First-principles data

Formula	Case	Functional	Remark	Result
gaseous SiCl2(NHMe2)	name: dichloro(dimethylamine)silicon	r²SCAN-D4//ωB97X-D3(BJ)	not checked against measurements	vertical IP 8.04 eV; adiabatic ionization energy 7.22 eV; adiabatic electron affinity EA_ad (anion fragments into a weakly bound complex) 0.48 eV; vertical detachment energy of the anion (weakly bound fragments) 2.64 eV
Si2N2O on (001) silicon	Si atom (bonded to 1 H at 1.47 Å and 3 Si at 2.36 to 2.44 Å; 1.0 Å into the Si from the interface) in a stack	r²SCAN ΔSCF on HSE06 geometries	atoms' shifts narrowly missed their lab check; one small model of the interface; the frozen core made Si's shifts 12% too large in test molecules	ΔEB(Si 2p) referenced to the average line position inside the silicon 0.18 eV
PF2* → PF* + F* on Ni/Si-terminated NiSi(111)	-	harmonic transition-state theory on optB88-vdW//rev-vdW-DF2	the same calculation in rev-vdW-DF2 missed its lab check on barriers; the surface itself rearranges	log10 k_fwd (s⁻¹) at 200 °C 7.4; log10 k_fwd (s⁻¹) at 300 °C 8.3; log10 k_fwd (s⁻¹) at 400 °C 8.9; log10(k_rev/s⁻¹) at 300 °C, per site at unit coverages -4.5
one As atom filling a single Al vacancy 2.1 Å beneath the Al/Ru-terminated (110) facet of RuAl	-	BEEF-vdW on rescaled rev-vdW-DF2 geometries	the same calculation in rev-vdW-DF2 missed its lab check on pure metals	E_form(As_Al) with respect to AsH3(g) − 3/2 H2(g) and solid Al 0.04 eV; energy of segregation from the corresponding site 4.2 Å deep to this site (negative if favorable) 0.06 eV
interstitial H near the Al2O3/GaN(0001) interface	1.3 Å into the GaN from interface 1, the Ga face, (0001), of GaN against Al2O3, bonded to 1 N at charge +1, bonded to 1 Ga at charge -1, Fermi level at the VBM of GaN, against H2 molecules	r2SCAN	one site in one model; the H stays a proton, with its electrons on the stack's own atoms; not checked against measurements	defect formation energy in charge state 0 2.09 eV
Ge(111), with one H on each top Ge atom	etch step (*Ge)GeF3 + HF(g) → *GeH + GeF4(g) (HF breaking the last Ge-Ge back bond; once the site has reacted with 2 HF), 1.25 nm² cell	r²SCAN+rVV10	not checked against measurements; a better way to the gas may need less; may include the relief of strain in an etched pit; other bonds change too; the product probably lies well above its usual form	desorption energy E_des of the volatile product 0.35 eV
gas-phase ion-pair formation e⁻ + SiH2=NH → SiH2N⁺ (rearranged) + H⁻ + e⁻	parent molecule: silanimine	CCSD(T)//ωB97X-D3(BJ)	not checked against measurements	0 K thermochemical limit for the reaction 11.01 eV
SiBr3CH3 on Si-terminated TaSi2(10-12)	-	rev-vdW-DF2	this method missed its lab check on binding energies	free energy of adsorption with harmonic vibrational contributions at 200 °C and 10 Pa 0.78 eV; free energy of adsorption with harmonic vibrational contributions at 300 °C and 10 Pa 1.04 eV; free energy of adsorption with harmonic vibrational contributions at 400 °C and 10 Pa 1.29 eV